According to PET-OMAD-S (machine-learned potential), Au3PSSe3 in Cm has an atomic volume of 22.5 Å³/atom.
At the HSE level, Zr₄Rh₄SbAs₃ in P4̄3m, no. 215 (uniaxially strained by -1.5% along [001]) shows an atomic volume of 18.9 Å³/atom.
At the PET-MAD-S 1.6 (machine-learned potential) level, Ti₄InSiN₂ in P6̄m2, no. 187 shows an atomic volume of 13.4 Å³/atom.
According to SG4, BaSrAl₄O₈ in P3̄1m, no. 162 has an atomic volume of 13.5 Å³/atom.
At the r2SCAN+D3(BJ) level, AsFCl2 in Cm (at 2 GPa) (remark: doubtful: it relaxed to a cell whose proportions differ from the given one's by over 8%) shows an atomic volume of 22.2 Å³/atom.
According to SevenNet-0+D3(BJ) (machine-learned potential), Be₂CuScTe₄ in Ama2, no. 40 has an atomic volume of 25.5 Å³/atom.
At the r²SCAN level, Mn₂FePtPd₂ in P4mm, no. 99 (uniaxially strained by -1.5% along [110]) (remark: not the ground state) shows an atomic volume of 14.6 Å³/atom.
At the HSE level, CsRb₂TcO₄ in I4̄, no. 82 shows an atomic volume of 23.0 Å³/atom.